* MgZnSc3SbS8 (R3m, no. 160), temperature: 300, bands: hse06, doping: 20: Boltzmann transport at a constant relaxation time (r²SCAN's bands fitted to HSE06's, without spin-orbit coupling) Seebeck coefficient with 10²⁰ holes per cm³ at 300 K from the bands alone 225 μV/K, conductivity mass with 10²⁰ holes per cm³ at 300 K 0.72 mₑ, complexity factor with 10²⁰ holes per cm³ at 300 K 6.6, peak power factor with holes at 300 K for 10 fs 21.4 μW/(cm K²), peak power factor with holes at 300 K for 10 fs along the best axis 45.5 μW/(cm K²), ratio of the best axis's peak power factor with holes at 300 K to the worst axis's at that doping 4.8
* CuCoO2 (P63/mmc), temperature: 300, mass of: Co, mass: 27.0: Boltzmann equation in r²SCAN+U, with Co's mass set to 27 mean lattice thermal conductivity at 300 K by the Boltzmann equation in r2SCAN+U, with one element's mass changed 118.41 W/(m K), lattice thermal conductivity in its best direction at 300 K by the Boltzmann equation in r2SCAN+U, with one element's mass changed 125.18 W/(m K), lattice thermal conductivity in its worst direction at 300 K by the Boltzmann equation in r2SCAN+U, with one element's mass changed 104.86 W/(m K), ratio of the best direction's lattice thermal conductivity to the worst's at 300 K by the Boltzmann equation in r2SCAN+U, with one element's mass changed 1.19, mean lattice thermal conductivity with one isotope of each element at 300 K by the Boltzmann equation in r2SCAN+U, with one element's mass changed 120.88 W/(m K), mean width of the phonons, as a share of their frequency, at 300 K by the Boltzmann equation in r2SCAN+U, with one element's mass changed 1.43 %